Computed values

| formula | case | theory | remark | result |
|---|---|---|---|---|
| hydrogen-passivated silicon (110) surface outside the reaction site | reaction H2S(g) → SH* + H* (dissociative adsorption) at two bonded surface atoms (bare Si and bare Si), 1.25 nm² cell | transition-state theory on r²SCAN+rVV10 | this method missed its lab check on barriers | log10(k/s⁻¹) from the adsorbed state at 400 °C 12.0; log10(k/s⁻¹) from the adsorbed state at 600 °C 12.2; log10(k/s⁻¹) from the adsorbed state at 800 °C 12.3; log10(k/s⁻¹) from the adsorbed state at 1000 °C 12.4 |
| bond scission in Mo(HCl)(NH2)Cl3* to give Mo(NH2)Cl3* and HCl* on a β-Mo2N(001) slab terminated by Mo and N atoms | - | harmonic transition-state theory on r²SCAN+rVV10//rev-vdW-DF2 | the same calculation in rev-vdW-DF2 missed its lab check on barriers; may include the slab's own magnetism | log10 k_f(200 °C) in s⁻¹ 10.3; log10 k_f(300 °C) in s⁻¹ 10.7; log10 k_f(400 °C) in s⁻¹ 11.0; 300 °C reverse rate constant per site at unit coverages, log10(k/s⁻¹) 9.4 |
| gas-phase reaction MoH2Cp2 + cyclo[OSiH2OSiH2OSiH2] → MoH(OSiH2OSiH2OSiH3)Cp2 | second reactant: a molecular model of a siloxane ring of three Si; surface modeled: silica | transition-state theory with Eckart tunneling on ωB97M-V//ωB97X-D3(BJ) | not checked against measurements; part of the path wasn't followed, so the barrier may be higher | log₁₀ of the second-order rate constant (cm³ molecule⁻¹ s⁻¹) in the infinite-pressure limit at 100 °C -43.3; log₁₀ of the second-order rate constant (cm³ molecule⁻¹ s⁻¹) in the infinite-pressure limit at 200 °C -37.3; log₁₀ of the second-order rate constant (cm³ molecule⁻¹ s⁻¹) in the infinite-pressure limit at 300 °C -33.4; log₁₀ of the second-order rate constant (cm³ molecule⁻¹ s⁻¹) in the infinite-pressure limit at 400 °C -30.6 |
| solution equilibrium [TiO(OH)4]^2- + C2H4O2 <=> [TiO(C2H3O2)(OH)3(H2O)]^2- with water as the solvent | ligand, in any protonation state: acetate | r²SCAN-D4/SMD//B3LYP-D4 with 12 explicit outer waters | not checked against measurements, and ωB97M-V/SMD's mean absolute error on binding constants is 1.8 log units | logarithm of the equilibrium constant (log_10 K) at 25 °C 5.2 |
| Ru adatom on W(211) | - | transition-state theory on r²SCAN+rVV10 with PBEsol's prefactor | this method missed its lab check on barriers; the program warned about an electronic state; the slab's magnetism may be an artefact | adatom hop rate per path along the second-easiest diffusion direction at 25 °C 3.9e-19 s⁻¹; adatom hop rate per path along the second-easiest diffusion direction at 100 °C 5.6e-13 s⁻¹; adatom hop rate per path along the second-easiest diffusion direction at 250 °C 5.7e-06 s⁻¹; adatom hop rate per path along the second-easiest diffusion direction at 400 °C 0.044 s⁻¹ |
| SiO2 layer on Si0.75Ge0.25(001) strained to match silicon in-plane | Si dangling bond (backed by two Si and one Ge, a model of the Pb1 centre) near the interface, 1.0 Å into the Si0.75Ge0.25 from interface 1, total charge 0, reaction: Si-H + HF → Si-F + H2 | HISS | one path at one site in one model; the products have a lower arrangement; not checked against measurements | final-state energy E_FS measured from the neutral passivated site and gas-phase HF at infinite separation 0.09 eV |
| bixbyite O3Sc2 | N–vacancy complex (N_O–V_Sc), charge +2, C1 symmetry, local vibrational mode: the 2nd highest of 3, an asymmetric O-N-O stretch | HSE06 at r²SCAN's lattice | its lab check passed, but had no case like this | wave number within the harmonic approximation 1339 cm-1 |
| gaseous SiH3(iBu)⁺ | doublet, cation of: isobutylsilane | ωB97X-D3(BJ) | - | zero-point energy correction 3.919 eV |
| an isolated pair of neutral H and Ga atoms | lowest electronic state found | scalar-relativistic r²SCAN | - | highest occupied molecular orbital (HOMO) energy at r = 0.05 Å -4.62 eV; highest occupied molecular orbital (HOMO) energy at r = 0.07 Å -4.59 eV; highest occupied molecular orbital (HOMO) energy at r = 0.1 Å -4.57 eV; highest occupied molecular orbital (HOMO) energy at r = 0.125 Å -4.55 eV; highest occupied molecular orbital (HOMO) energy at r = 0.15 Å -4.52 eV; highest occupied molecular orbital (HOMO) energy at r = 0.2 Å -4.46 eV |
| bare a-InGaZnO4 surface | C atom (bonded to O and Co; C-O 1.14 Å, C-Co 1.76 Å; one of 5 alike) of intact adsorbed dicobalt hexacarbonyl tert-butylacetylene, coverage 0.86 per nm² | r²SCAN on r²SCAN+rVV10 geometries | one small patch, and a learned potential made the glass | Q_Bader of C (ground state) 1.05 e; range (max − min) of C 1s shifts over like atoms in the initial-state approximation 0.32 eV |
| polar orthorhombic (Pca2_1) HfO2, Y on 6.25% of cation sites, Ti on 3.12% of cation sites, compensating O vacancies on 1.56% of O sites | stress-free, one quasi-random Hf29Y2TiO63 cell, single domain, axis 1 the long one and 3 along the polarization as counted from fluorite | r²SCAN+rVV10 | not checked against measurements | piezoelectric charge coefficient (d33) -1.7 pm/V; piezoelectric charge coefficient (d31) -2.5 pm/V; piezoelectric charge coefficient (d32) -1.8 pm/V; piezoelectric charge coefficient (d15) -1.9 pm/V; piezoelectric charge coefficient (d24) 7.6 pm/V; d33,f of a substrate-clamped film along the c axis -3.02 pm/V |
| OH-covered Cu2O(100) (5.6 bridging OH per nm²), a model for native Cu oxide | bis(ethylcyclopentadienyl)ruthenium adsorbed on a full inhibitor layer of ethanol (bound by EtOH + OH* → C2H5O* + H2O; 5.6 per nm²), 1.43 nm² cell, gas at 10 Pa | transition-state theory on optB88-vdW//r²SCAN+rVV10 | not checked against measurements; with estimated vibrations | log10 of the equilibrium site occupancy (fraction of sites) by the intact molecule at 250 °C, neglecting reactions -7.7 |
| the reaction 2 TaCl5(g) + 13/2 [AlH(CH3)2]2(g) → Ta2Al(s) + 5 Al(CH3)3(g) + 4 Al(CH3)2Cl(g) + 3 Al(CH3)Cl2(g) + 13/2 H2(g) | - | CCSD(T) with measured sublimation enthalpies and rev-vdW-DF2's formation energy of the solid | - | ΔH_298K for the reaction -1.41 eV |
| gas-phase dissociation AlMe2I → AlMeI + CH3 | - | ωB97M-V//ωB97X-D3(BJ) | not checked against measurements | bond strength (BDE, 0 K) 3.57 eV |
| t-HfO2 (112) slab in vacuum (P42/nmc, 8 cation layers) | indexed on a 3.6 × 3.6 × 5.2 Å cell, with 3 NH3 taken up on each face per 36 Å² cell | r²SCAN on r²SCAN+rVV10 geometries | not checked against measurements | relative energy of the parent bulk polymorph, referenced to bulk monoclinic P21/c 147.5 meV per cation |
| non-crystalline In-Zn oxide of metal composition In:Zn = 1:2 | O atom (bonded to 2 In and 2 Zn at 1.90 to 2.09 Å), defect-free, quenched sample 2 | HSE06 on r²SCAN geometries | such values missed their lab check; a learned potential made the glass | electric quadrupole coupling constant C_Q of the O-17 nucleus 2.37 MHz |